First-principles data

compound  space group  method  result
Mg<sub>15</sub>Ag  P-6m2  r²SCAN  real part of the dielectric function at 633 nm -34; imaginary dielectric function ε<sub>2</sub>(633 nm) 10
CoIrAl<sub>2</sub>  P4/mmm  r²SCAN  average interband ε₂ between 800 and 2500 nm 24
LaPtTl  P-62m  r²SCAN  CIELAB lightness L* 77; redness (a*) 3; yellowness (b*) 6; C* (CIELAB color) 7
Bi<sub>6</sub>MnTe<sub>10</sub>  R-3m  HSE  calculated electronic band gap 0.91 eV
SrSiS3  C2/m  r2SCAN shifted to the HSE06 gap  refractive index at 29° from [001] at a wavelength of 589 nm 2.16; refractive index for 589 nm light polarised parallel to the b-axis 2.29; refractive index at 589 nm for light polarized at 32° to a 2.31
Cs<sub>2</sub>RbGe<sub>2</sub>Br<sub>7</sub>  C2/m  r2SCAN+rVV10  calculated electronic band gap 1.40 eV
CPO-27-Cu (C<sub>8</sub>H<sub>2</sub>Cu<sub>2</sub>O<sub>6</sub>)  -  r2SCAN+rVV10  absolute value of eQV_zz/h at the hydrogen nucleus 0.201 MHz; highest-frequency H NQR line 0.153 MHz
YAgIn<sub>6</sub>  Cmmm  r²SCAN  average Bader charge of Y 1.49 e; average Bader charge of Ag -0.40 e; average Bader charge of In -0.18 e
Nd<sub>2</sub>CuO<sub>4</sub>  Cmce  r2SCAN+U  shortest Cu–O distance 1.91 angstrom; shortest Nd–O distance 2.29 angstrom
Pd<sub>2</sub>Pt<sub>3</sub>Zn<sub>4</sub>  P-3m1  r²SCAN  V/N 14.2 Å3/atom
BaIrAl<sub>9</sub>  P6<sub>3</sub>/mmc  r²SCAN  bulk modulus B 80 GPa
BaPtAg<sub>2</sub>In<sub>4</sub>  R-3m  r²SCAN  CIELAB lightness L* 83; redness (a*) 1; yellowness (b*) 4; C* (CIELAB color) 4
Rb<sub>3</sub>AuF<sub>7</sub>  P4/mbm  r²SCAN  average Bader charge of Rb 0.92 e; average Bader charge of Au 1.87 e; average Bader charge of F -0.66 e
Ni<sub>4</sub>ZnGa<sub>3</sub>  P4/mmm  r²SCAN  stiffness matrix element C<sub>11</sub> 285 GPa; stiffness matrix element C<sub>12</sub> 73.4 GPa; stiffness matrix element C<sub>13</sub> 166 GPa; stiffness matrix element C<sub>33</sub> 190 GPa; stiffness matrix element C<sub>44</sub> 106 GPa; stiffness matrix element C<sub>66</sub> 13.4 GPa
Sm2SiAt2  R-3m  r2SCAN+rVV10  formation energy per atom -1.20 eV atom⁻¹
Sc<sub>3</sub>MgPd<sub>12</sub>  P4/mmm  r²SCAN  formation energy per atom -0.77 eV atom⁻¹